When tetragonal La6AgIn (#139) is calculated with DFT-r2SCAN, the 450 nm reflectance is 65 %, the 550 nm reflectance is 70 %, the 633 nm reflectance is 68 % and the 650 nm reflectance is 68 %.

We ran r2SCAN+rVV10 on monoclinic Tl3I2Cl (#15) and found that its volume is 38.3 Å3/atom.

When Y2MgRu5B2 (P4/mbm) is calculated with DFT-r2SCAN, the imaginary part of the interband dielectric function at 0.5 eV is 87, the imaginary part of the interband dielectric function at 0.75 eV is 68, the imaginary part of the interband dielectric function at 1 eV is 42, the imaginary part of the interband dielectric function at 1.25 eV is 24, the imaginary part of the interband dielectric function at 1.5 eV is 21 and the imaginary part of the interband dielectric function at 2 eV is 13.

We ran DFT-r2SCAN on tetragonal Sr2ZrRh4Sb3 (#115) (remark: metallic, and in good metals electrons carry most of the heat) and found that its Pugh ratio (K/G) is 3.01, its longitudinal wave velocity is 4.43 km s⁻¹, its shear-wave speed cs is 2.13 km s⁻¹, its average speed of sound is 2.39 km s⁻¹, its Debye temperature θD is 255 K and its minimum lattice contribution to the thermal conductivity is 0.62 W/(m·K).

When orthorhombic PbCuHgO4 (#74) is calculated with DFT-r2SCAN, the minimum Cu–O interatomic distance is 1.98 angstrom, the minimum Pb–O interatomic distance is 2.17 angstrom and the minimum Hg–O interatomic distance is 2.24 angstrom.

We ran DFT-r2SCAN on La2PdPt4Ga3 (P-4m2) and found that its lanthanum 5d density of states at the Fermi energy per eV per lanthanum atom is 0.48, its lanthanum 4f density of states at the Fermi energy per eV per lanthanum atom is 0.075, its palladium 4d density of states at the Fermi energy per eV per palladium atom is 0.23, its platinum 5d density of states at the Fermi energy per eV per platinum atom is 0.19, its gallium 4s density of states at the Fermi energy per eV per gallium atom is 0.071 and its gallium 4p density of states at the Fermi energy per eV per gallium atom is 0.37.

When tetragonal PbCrF4 (#140) is calculated with r2SCAN+U, the effective density of states in the valence band at room temperature is 1.4e+21 cm⁻³, the VB1–VB2 splitting in the spin channel of the VBM is 0.00 eV and the energy spacing ΔE between the α- and β-spin valence-band tops is 2.09 eV.

When monoclinic Hf2Cr3Si4 (#14) is calculated with DFT-r2SCAN, the magnitude of the Cr spin magnetic moment with spin-orbit coupling is 1.56 μB.

When NaCaSb (P-62m) is calculated with r2SCAN+rVV10, the hole effective mass in the ab plane is 1.9 m0 and the m*h,∥c is 0.22 m0.

When orthorhombic Mg3MnN3 (#63) is calculated with DFT-r2SCAN, the density of states effective mass for electrons is 4.8 m0, the CB effective density of states at room temperature is 2.7e+20 cm⁻³, the splitting between the lowest CB and the next like-spin CB is 0.01 eV, the effective mass of holes is 0.79 m0, the valence-band density-of-states effective mass is 4.9 m0 and the effective density of states in the valence band at room temperature is 2.7e+20 cm⁻³.

We ran DFT-r2SCAN on tetragonal LiBaCuAs2 (#119) and found that its minimum Cu–As interatomic distance is 2.58 angstrom, its minimum Li–As interatomic distance is 2.58 angstrom and its minimum Ba–As interatomic distance is 3.41 angstrom.

When tetragonal TiCuGa2 (#123) is calculated with DFT-r2SCAN, the electron occupation of the 3d subshell per titanium atom is 3.1, the band center ε_3d − EF of occupied Ti states is -1.75 eV, the electron occupation of the 3d subshell per copper atom is 9.7, the band center ε_3d − EF of occupied Cu states is -3.25 eV, the electron occupation of the 4s subshell per gallium atom is 1.1 and the band center ε_4s − EF of occupied Ga states is -6.87 eV.

We ran r2SCAN+U+rVV10 on Co(OH)2 (C2/m) and found that its volume is 8.1 Å3/atom.

When monoclinic Ba3B2S6 (#12) is calculated with r2SCAN+rVV10, the Bader partial charge averaged over Ba sites is 1.51 e, the Bader partial charge averaged over B sites is 1.73 e and the Bader partial charge averaged over S sites is -1.33 e.

We ran DFT-r2SCAN on tetragonal Sr2Pt3Al4Si (#115) and found that its N(EF) with SOC is 0.43 per eV per atom.

When monoclinic SrCa2Ni (#12) is calculated with DFT-r2SCAN, the electron occupation of the 3d subshell per nickel atom is 9.1 and the band center ε_3d − EF of occupied Ni states is -1.40 eV.